{"compound": "AlN (aluminum nitride)", "space_group": "P6_3mc", "system": "cleavage fracture on a (10-10) plane decorated with B_Al substitutional defects, B4 structure, planar density of boron atoms 1.62/nm², equivalent to 1 in 4 primitive cells of the plane, zero net cell charge, atomic layers 1.79 Å apart at the cleavage plane, each half ending in Al and N", "method": "r2SCAN+rVV10 on r2SCAN geometries", "remark": "not checked against measurements", "change in the rigid work of separation per B atom (from the pure crystal's) [eV]": -0.36, "peak traction (in rigid separation, estimated at r2SCAN's peak opening) [GPa]": 45.4, "relative change in the peak traction (from the pure crystal's, estimated at r2SCAN's peak opening) [%]": 0.0}